Simulation summary

crystal	symmetry	case	functional	mean Si–S NN distance [Å]	mean Si–Se NN distance [Å]
SiSSe	Ibam	randomly mixed alloy	r2SCAN+rVV10	2.14	2.28